Simulation summary

[ωB97M-V//ωB97X-D3(BJ)] the gas-phase dissociative ionization e⁻ + WCp → W + Cp⁺ + 2 e⁻ (remark: not checked against measurements; a ground state's spin is unsure; a structure keeps a stray imaginary mode): thermochemical threshold energy at 0 K = 11.70 eV
[CCSD(T)//ωB97X-D3(BJ)] PH(SH)⁻ formation by electron attachment to gas-phase PH2(SH) with loss of a neutral hydrogen atom (remark: not checked against measurements): thermochemical threshold energy at 0 K = 1.86 eV
[PBE0-D3(BJ)//ωB97X-D3(BJ)] gas-phase dissociative ionization e⁻ + C5Me5H → C9H13 (SMILES CC1=C(C)C(C)=C(C)[CH]1) + CH3⁺ + 2 e⁻, parent molecule: pentamethylcyclopentadiene: thermochemical threshold energy at 0 K = 12.75 eV
[CCSD(T)//ωB97X-D3(BJ)] reaction PbCl4(g) + e⁻ → PbCl3⁺(g) + Cl⁻(g) + e⁻ (remark: not checked against measurements): thermochemical threshold energy at 0 K = 8.26 eV
[r2SCAN-D4//ωB97X-D3(BJ)] gas-phase dissociative ionization e⁻ + SnH(NMe2) → SnH⁺ + NMe2 + 2 e⁻ (remark: not checked against measurements): thermochemical threshold energy at 0 K = 10.02 eV
[ωB97M-V//ωB97X-D3(BJ)] gas-phase dissociative ionization e⁻ + ZrCl3(SMe) → ZrCl2(SMe)⁺ + Cl + 2 e⁻ (remark: not checked against measurements): thermochemical threshold energy at 0 K = 12.22 eV
[CCSD(T)//ωB97X-D3(BJ)] the gas-phase dissociative electron attachment e⁻ + Ga(NH2)2 → Ga(NH2) + NH2⁻ (remark: not checked against measurements): thermochemical threshold energy at 0 K = 0.90 eV
[r2SCAN-D4//ωB97X-D3(BJ)] P(SiH3)(g) + e⁻ → P(g) + SiH3⁻(g) (remark: not checked against measurements): thermochemical threshold energy at 0 K = 1.35 eV
[PBE0-D3(BJ)//ωB97X-D3(BJ)] reaction HSO2(g) + e⁻ → SO2⁺(g) + H⁻(g) + e⁻ (remark: not checked against measurements): thermochemical threshold energy at 0 K = 12.57 eV
[B2GP-PLYP-D3(BJ)//ωB97X-D3(BJ)] gas-phase dissociative electron attachment e⁻ + GeMe(OH) → Ge(OH)⁻ + CH3 (remark: not checked against measurements): thermochemical threshold energy at 0 K = 2.19 eV
[ωB97M-V//ωB97X-D3(BJ)] SH⁻ formation from PH2(SH) by gas-phase DEA with loss of neutral PH2 (remark: not checked against measurements): thermochemical threshold energy at 0 K = 0.58 eV
[PBE0-D3(BJ)//ωB97X-D3(BJ)] gas-phase ion-pair formation e⁻ + BEtCl → BCl⁻ + C2H5⁺ + e⁻ (remark: not checked against measurements): thermochemical threshold energy at 0 K = 10.90 eV